Calculated properties

alpha-Al<sub>2</sub>O<sub>3</sub>, Al-site Mg (MgAl), in its lowest form at each charge | HSEsol (remark: not checked against measurements) | lowest principal value of the elastic dipole (positive if it expands the crystal) (charge -1, Fermi level at the valence band top): 1.1 eV | middle principal value of the elastic dipole (positive if it expands the crystal) (charge -1, Fermi level at the valence band top): 10.7 eV | highest principal value of the elastic dipole (positive if it expands the crystal) (charge -1, Fermi level at the valence band top): 10.7 eV
wurtzite ZnO [P6<sub>3</sub>mc, no. 186], Cu-F pair (CuZn–FO), in its lowest form at each charge | DFT-r2SCAN (remark: not checked against measurements) | lowest principal value of the elastic dipole (positive if it expands the crystal) (charge +1, Fermi level at the valence band top): 2.5 eV | middle principal value of the elastic dipole (positive if it expands the crystal) (charge +1, Fermi level at the valence band top): 6.3 eV | highest principal value of the elastic dipole (positive if it expands the crystal) (charge +1, Fermi level at the valence band top): 7.4 eV
hexagonal La<sub>2</sub>O<sub>3</sub> [P-3m1, no. 164], O-site C (CO), in its lowest form at each charge | DD-r2SCAN (remark: the supercell may bias an open shell's anisotropy; not checked against measurements) | lowest principal value of the elastic dipole (positive if it expands the crystal) (charge -1, Fermi level at the valence band top): 6.8 eV | middle principal value of the elastic dipole (positive if it expands the crystal) (charge -1, Fermi level at the valence band top): 7.0 eV | highest principal value of the elastic dipole (positive if it expands the crystal) (charge -1, Fermi level at the valence band top): 7.0 eV
4H-SiC [P6<sub>3</sub>mc, no. 186], B-B pair (BC–BSi), in its lowest form at each charge | DD-r2SCAN (remark: not checked against measurements) | lowest principal value of the elastic dipole (positive if it expands the crystal) (charge 0): -1.2 eV | middle principal value of the elastic dipole (positive if it expands the crystal) (charge 0): 0.6 eV | highest principal value of the elastic dipole (positive if it expands the crystal) (charge 0): 1.5 eV
anatase (TiO<sub>2</sub>), Mg-N pair (MgTi–NO), in its lowest form at each charge | DFT-r2SCAN (remark: the pair may not be bound; not checked against measurements) | lowest principal value of the elastic dipole (positive if it expands the crystal) (charge -3, Fermi level at the valence band top): 2.4 eV | middle principal value of the elastic dipole (positive if it expands the crystal) (charge -3, Fermi level at the valence band top): 13.8 eV | highest principal value of the elastic dipole (positive if it expands the crystal) (charge -3, Fermi level at the valence band top): 17.0 eV
c-In<sub>2</sub>O<sub>3</sub>, Al-C pair (AlIn–CO), in its lowest form at each charge | DFT-HSE06 (remark: not checked against measurements) | lowest principal value of the elastic dipole (positive if it expands the crystal) (charge +4, Fermi level at the valence band top): 9.9 eV | middle principal value of the elastic dipole (positive if it expands the crystal) (charge +4, Fermi level at the valence band top): 15.0 eV | highest principal value of the elastic dipole (positive if it expands the crystal) (charge +4, Fermi level at the valence band top): 24.2 eV
Rh [Fm-3m, no. 225], Zr-vacancy pair (ZrRh–VRh), in the lowest form on its migration path | DFT-r2SCAN (remark: the same calculation in PBEsol missed its lab check) | lowest principal value of the elastic dipole (positive if it expands the crystal): -1.3 eV | middle principal value of the elastic dipole (positive if it expands the crystal): 3.1 eV | highest principal value of the elastic dipole (positive if it expands the crystal): 4.2 eV
rutile GeO2 [P42/mnm], N on O's site next to a vacancy of O, in the lowest form on its migration path | DFT-PBEsol (remark: a rival form or path lies close; not checked against measurements) | lowest principal value of the elastic dipole (positive if it expands the crystal) (charge +1, Fermi level at the valence band top): 0.2 eV | middle principal value of the elastic dipole (positive if it expands the crystal) (charge +1, Fermi level at the valence band top): 6.5 eV | highest principal value of the elastic dipole (positive if it expands the crystal) (charge +1, Fermi level at the valence band top): 9.4 eV